Computed values

When the reaction CH3NH* → CH2NH* + H* on Co/Si-terminated CoSi2(110) is calculated with optB88-vdW//rev-vdW-DF2 (remark: not checked against measurements), the surface reaction energy ΔE, each adsorbate in its own cell is 0.43 eV. When BH$_{2}$OH* dissociation into BH$_{2}$* and OH* on Mo(110) is calculated with optB88-vdW//rev-vdW-DF2 (remark: not checked against measurements), the surface reaction energy ΔE, each adsorbate in its own cell is -0.27 eV. When the reaction Nb-O + H2O → Nb-OH + H-O of one molecule with one Nb-O bond in non-crystalline Nb$_{2}$O$_{5}$ (single reaction site picked for a low TS: breaking bond 1.88 Å, first shell of attacked Nb 5 O, first shell of leaving O 2 Nb, angle at leaving atom 99°) is calculated with r2SCAN on r2SCAN+rVV10 geometries (remark: the same calculation in r2SCAN+rVV10 missed its lab check on reaction energies; a learned potential made the glass; other bonds change too; the search is unsure in glasses with a metal; the molecule splits at another bond first; the attacked bond doesn't fully break), the overall reaction energy from the free gas molecule and guest-free glass to the product (negative if downhill) is -1.13 eV. We ran r2SCAN+rVV10//rev-vdW-DF2 on the reaction W(Cp)* + O* → W(cyclo[CCHCHCHCH])* + OH* on W(110) (remark: this method puts whole depositions too far uphill) and found that its surface reaction energy ΔE, each adsorbate in its own cell is 0.92 eV.